First-principles data

formula, symmetry, system, theory, average volume per atom [Å^3/atom]
Zr2YN3, I4/mmm, "biaxial ε∥ = +0.5%, (001) plane", PBEsol, 12.6
orthorhombic magnesium silicon nitride, Pna21, -2.4% [100] uniaxial strain, PBEsol, 10.5
FeCeGe3, I4mm, -1% [001] uniaxial strain, HSE06, 17.4
AgCoBa2C, P4/mmm, -, BLYP, 26.9